Simulation summary

- a free-standing (110) film of 12 cation layers cut from polar orthorhombic (Pca21) HfO2, polar axis c, bare: r²SCAN+rVV10 (remark: not checked against measurements) average bond distance in metal layer 1 counting inward from the surface (mean of top and bottom) 2.061 angstrom, average bond distance in metal layer 2 counting inward from the surface (mean of top and bottom) 2.126 angstrom, average bond distance in metal layer 3 counting inward from the surface (mean of top and bottom) 2.126 angstrom, average bond distance in metal layer 4 counting inward from the surface (mean of top and bottom) 2.131 angstrom, average bond distance in metal layer 5 counting inward from the surface (mean of top and bottom) 2.131 angstrom, average bond distance in metal layer 6 counting inward from the surface (mean of top and bottom) 2.131 angstrom
- Ni3InN [Pm-3m], r2SCAN structure: LAK + Boltzmann transport with a constant relaxation time (remark: the same calculation in r2SCAN missed its lab check on Hall coefficients for a constant mean free path) weak-field ordinary Hall coefficient at 295 K 6.84 ×10⁻¹⁰ m³/C